Computed values

optB88-vdW//rev-vdW-DF2 run on CHCHC* dissociation into CHC* and CH* on Mo(321) (remark: the same calculation in rev-vdW-DF2 missed its lab check) finished: activation energy (Ea) relative to the adsorbed reactant state = 1.05 eV
rev-vdW-DF2 run on H-transfer step from adsorbed SiHF2 to the Ru(0001) surface, SiHF2* → SiF2* + H* (remark: this method missed its lab check) finished: activation energy (Ea) relative to the adsorbed reactant state = 0.01 eV